Calculated properties

Ga2Se2S [Cm] (constrained to the Sb2Se2S lattice) was studied in r2SCAN+rVV10 (remark: doubtful: a control may not isolate what it is meant to, or may not be quite as described), where its compression modulus equals 10 GPa.